We ran DFT (PBEsol) on Ti3Pd5 (P4/mmm) (+1.6% biaxial strain in the (110) plane, other dimensions held) (remark: without LO-TO splitting) and found that its top zone-centre optical mode is 251 cm⁻¹. When Zr2Nb2Pd (I4/mmm, No. 139) is calculated with HSEsol, the computed bandgap is 0.00 eV. We ran DFT (r2SCAN) on Ga5AlP3Sb3 (P3m1) and found that its lowest zone-centre optic mode frequency (negative when imaginary) is 35.44 cm⁻¹, its average lattice thermal conductivity at 300 K is 16.66 W m-1 K-1, its lattice thermal conductivity perpendicular to the c axis at 300 K is 20.83 W m-1 K-1 and its κl,avg (300 K, no isotope scattering) is 16.97 W m-1 K-1. We ran PET-MAD-S 1.6 (machine-learned potential) on Co3Si (P63/mmc, No. 194) (under uniaxial strain of +2.4% in the [0001] direction) and found that its V/N is 10.2 A^3/atom. When titanite-type CaGe2O5 (C2/c, No. 15) is calculated with HISS, the computed bandgap is 5.73 eV. When CsHF (C2/m, No. 12) (under uniaxial strain of +1.5% in the [100] direction) is calculated with DFT-LDA (remark: doubtful: it relaxed to a cell whose proportions differ from the given one's by over 8%), the V/N is 20.3 A^3/atom. We ran HSEsol on RhCo2Sn (P4/mmm, No. 123) and found that its V/N is 13.9 A^3/atom. We ran r2SCAN+SOC on CaRh2TlSi (I4mm) (at 5 GPa) and found that its DOS near EF (about ±0.2 eV) is 0.387 states/eV per atom. We ran vdW-DF3-opt1 on Ni5SnSb (P4/mmm, No. 123) and found that its V/N is 13.8 A^3/atom. When La2Ag2O5 (C2/m, No. 12) (pressurized to 2 GPa) is calculated with EV93, the DOS near EF (about ±0.2 eV) is 0.275 states/eV per atom. We ran DFT (PBEsol) on RbCoSe2 (I-4m2, No. 119) (remark: without LO-TO splitting) and found that its top zone-centre optical mode is 315 cm⁻¹. We ran SevenNet-0 (machine-learned potential) on LiCu2SbS4 (I-42m, No. 121) (in the unit cell of LiCu2BiS4) (remark: without LO-TO splitting) and found that its top zone-centre optical mode is 294 cm⁻¹. We ran DFT-LDA on BaCu2O3 (Cmmm, No. 65) and found that its V/N is 14.3 A^3/atom. When W2IrNi (Pmm2) (-1.5% uniaxial strain along [100]) is calculated with BEEF-vdW, the computed bandgap is 0.00 eV. When Rb2AsBr5 (I4mm, No. 107) is calculated with r2SCAN+D4, the lowest zone-centre optic mode frequency (negative when imaginary) is 20.66 cm⁻¹, the ε∞ (isotropic average) is 3.337, the mean long-wavelength refractive index is 1.827 and the optical birefringence (extraordinary minus ordinary) is -0.205. We ran PBEsol+DMFT on TaTiCN (Pmn21, No. 31) and found that its largest screened d-shell local moment in the paramagnetic phase is 0.060 μ_B, its largest instantaneous d-shell moment m_inst is 1.499 μ_B and its mass enhancement m*/m is 1.082.